Simulation summary

HSE run on WSeTe, freestanding sheet, two monolayers in the same orientation, tellurium above tungsten finished: theoretical lowest direct band-gap energy E_dir = 1.271 eV